Calculated properties

According to DFT-r2SCAN, In2CO (P-4m2) has an average DOS within approximately ±0.2 eV of the Fermi level of 0.077 states/eV per atom.

According to DFT-r2SCAN, Pd₄Si (Cmmm, orthorhombic) has an average DOS within approximately ±0.2 eV of the Fermi level of 0.376 states/eV per atom.

According to DFT-r2SCAN, AlNb₂Hf (P4/mmm, tetragonal) (at the lattice parameters of TaNb₂Al) has an average DOS within approximately ±0.2 eV of the Fermi level of 0.872 states/eV per atom, a mean carrier speed at the Fermi energy of 3.303 10⁵ m/s, an intraband plasma frequency ωp (isotropic average) of 4.338 eV, a free-carrier plasma energy in the ab plane of 4.243 eV, a c-axis Drude plasma frequency of 4.521 eV and a ⟨ρλ⟩ (orientational average) of 10.36 10⁻¹⁶ Ω m².

According to DFT-PBEsol, La3YO (Pm-3m) has an average DOS within approximately ±0.2 eV of the Fermi level of 0.840 states/eV per atom, a shear modulus (VRH average) of 32.90 GPa, a Hill Young's modulus EH of 82.96 GPa, an elastic constant C11 of 92.16 GPa, an elastic constant C12 of 40.68 GPa and an elastic constant C44 of 38.76 GPa.